First-principles data

With PBE0-D3(BJ) on r2SCAN+rVV10 geometries, we obtain for one NH3 molecule in SiOₓ glass (x = 1.75, simulated as Si40O70) (remark: not checked against measurements; the glass is a bond-switching model) an energy of solution at the energetically preferred site (w.r.t. the free gas, negative means bound, median of 5 model cells) of -0.68 eV.
With rev-vdW-DF2 on r2SCAN+rVV10 geometries, we obtain for one Ar atom in a-Sc2O3 (remark: not checked against measurements; a learned potential made the glass) an energy of solution at the energetically preferred site (w.r.t. the free gas, negative means bound, median of 5 model cells) of 2.13 eV.